Simulation summary

crystal	space group	method	remark	ΔE_mix vs. P42/mmc CuO and P42/mmc CuS [meV/atom]
Cu2OS	Fmmm	r2SCAN	doubtful: the cell and its end members may not have kept one structure	104.8